crystal  symmetry  case  method  E_vac − E_CBM [eV]
Ca3WO6  R-3  (21-34) surface, ending in Ca over CaO3, from the bulk band edges  r²SCAN  1.80
trigonal K3YV2O8  No. 164  (01-12)-oriented surface, top layer O, then KO, from the bulk band edges  r²SCAN  2.97
trigonal Mg3Nb6O11  No. 164  (01-11)-oriented surface, top layer Nb4O5, then Mg, from the bulk band edges  HSE  2.95
monoclinic Cu2CdGeTeSe3  No. 8  (1 1 0)-oriented surface, top layer half a layer of Cd, then Te, from the bulk band edges  r2SCAN+rVV10  4.46
tetragonal Sr2MnTe2F2  No. 115  (1 1 0)-oriented surface, top layer MnF2, then Sr2Te2, from the bulk band edges  r²SCAN  4.38
cubic Cs2TaCl6  No. 225  (3 3 1)-oriented surface, top layer 2 Cl, then CsCl, from the bulk band edges  r2SCAN+rVV10  3.89
tetragonal Ti2Ni2GaSb  No. 122  (0 0 1)-oriented surface, top layer Ti, then GaSb, from the bulk band edges  HSE  3.94
monoclinic K2MnP2S6  No. 14  (0 1 1)-oriented surface, top layer KS2, then K, from the bulk band edges  HSE  2.17
tetragonal Li2U3O7(PO4)2  No. 141  (1 0 3)-oriented surface, top layer O, then Li, UO3 (out of U2O5), O, P, O, UO2 (out of U2O5), O, OP and UO4, from the bulk band edges  r²SCAN  3.49
Sr3Ga3SbSi2O14  P321  (10-10) surface, ending in O over Sr, from the bulk band edges  HSE  2.78
monoclinic Ag2HgSiTe2Se2  No. 5  (1 0 0)-oriented surface, top layer Ag, then Te, from the bulk band edges  HSE  4.18
rhombohedral barium silicofluoride  No. 166  (01-12)-oriented surface, top layer half a layer of F, then 2 F and BaSi, from the bulk band edges  r²SCAN  0.35
Mg3Sn2O7  Cmc21  (110) surface, ending in O over Sn, from the bulk band edges  HSE  3.88
monoclinic BaF4  No. 11  (1 0 1)-oriented surface, top layer 0.5 F (out of 2 F), then 1.5 F (out of 2 F) and Ba, from the bulk band edges  HSE  5.76
tetragonal Cu2InBSe4  No. 82  (1 1 0)-oriented surface, top layer Se, then CuB, from the bulk band edges  HSE  4.10
orthorhombic YAsTe  No. 62  (1 0 2)-oriented surface, top layer half a layer of As, then As, from the bulk band edges  r2SCAN+rVV10  4.74